Calculated properties

formula  symmetry  theory  calculated smallest vertical gap minus fundamental gap at the TASK level [eV]
ordered Ge0.5Si0.5PH  Cm, #8  TASK  0.00
Si3P3H  Pnma, #62  TASK  0.08
CdZnSiS4  I-4, #82  TASK  0.09
Ge3Ir2S3  R-3, #148  TASK  0.00
LiBSe2  I-42d  TASK  0.00
HgTiO3  R3c, #161  TASK  0.00
LaNb7O19  P321, #150  TASK  0.28
AgGaS2  Pmc21, #26  TASK  0.00
Sn3W2O9  P63/m, #176  TASK  0.09
BeSi4C4  R3m, #160  TASK  2.19
PtSi2S6  P-31m  TASK  0.16
In4As2Se9  P31m  TASK  0.67